Task: estimate the PBEsol result for substitutional Re on the W site at the 1/2⟨111⟩ edge dislocation in W (space group Im-3m) (Burgers vector 1/2⟨111⟩, line along ⟨112⟩, glide plane (110), one defect per 7.7 Å of line).
Answer: dNN(Re) in the bulk 2.73 Å and Löwdin charge of Re in the bulk 0.23 e